Calculated properties

(101) surface of α-cristobalite SiO2 with 4.9 Q³ silanols per nm², reaction O-SiH2(NHtBu)* + MeOH → O-SiH2(OMe)* + tBuNH2 (co-reactant's ligand exchange; following O-H* + SiH2(NHtBu)2 → O-SiH2(NHtBu)* + tBuNH2; the grafted Si is bonded to one O of the surface), periodic cell with a 1.63 nm² cross section by r²SCAN+rVV10 → slab HOMO energy vs. vacuum before reaction -6.45 eV, vacuum-aligned lowest empty level of the slab before the surface reaction -1.18 eV, vacuum-aligned highest occupied eigenvalue of the slab in the final state without any gas-phase product -7.69 eV, energy of the slab's lowest unoccupied state relative to the vacuum level after reaction and removal of any gas-phase product -1.04 eV